Computed values

We ran HSE06 on r2SCAN geometries on an O atom (bonded to 1 In, 2 Ga and 1 Zn; 3.88 Å from the defect) at interstitial H (charge +1; as a hydroxyl; nearest metals Ga at 2.5 Å, In at 2.7 Å, In at 2.8 Å, Ga at 3.1 Å and In at 3.1 Å) in non-crystalline InGaZnO<sub>4</sub> (remark: such values missed their lab check; a learned potential made the glass) and found that its C_Q(¹⁷O) is 4.16 MHz.